Computed values

According to r²SCAN+rVV10, the reaction O-H* + InMe3 → O-InMe2* + CH4 (first ligand exchange) on hydroxylated MgO(111), with 13.1 bridging OH per nm² (0.91 nm² cell) (remark: charges from the smooth valence density) has a QTAIM charge on the reacting In atom at the transition state of 1.49 e and a QTAIM charge on the reacting C atom at the transition state of -0.37 e.
According to r²SCAN+rVV10, the reaction Ga(C2H5)3(g) → Ga(C2H5)2* + C2H5* (dissociative adsorption; Ga(C2H5)2 goes to the P atom and C2H5 to the In atom) at the two atoms of one dimer (bare In and bare P) on bare InP(001)(2×4) mixed-dimer surface (2.77 nm² slab cell) has a q$_{Bader}$ of the reacting In atom at the TS of 0.54 e, a q$_{Bader}$ of the reacting P atom at the TS of -0.97 e, a q$_{Bader}$ of the reacting Ga atom at the TS of 1.20 e and a q$_{Bader}$ of the reacting C atom at the TS of -0.44 e.
According to r²SCAN+rVV10, the ligand transfer O* + SOCl2 → O-SOCl* + Cl*, which hands Cl to a top In atom (originally bonded to 5 O) on bare bixbyite In2O3(111) (1.78 nm² cell) has a net Bader charge on the reacting In atom at the saddle point of 1.93 e, a net Bader charge on the reacting O atom at the saddle point of -1.13 e, a net Bader charge on the reacting S atom at the saddle point of 1.84 e and a net Bader charge on the reacting Cl atom at the saddle point of -0.56 e.
At the r²SCAN+rVV10 level, the reaction GaH(g) + H* → GaH2* (insertion in a surface bond) at a surface In atom on H-covered InN(0001) (H on three top atoms in four, 1.30 nm² cell) shows a q$_{Bader}$ of the reacting In atom at the TS of 1.41 e, a q$_{Bader}$ of the reacting H atom at the TS of -0.38 e and a q$_{Bader}$ of the reacting Ga atom at the TS of 1.06 e.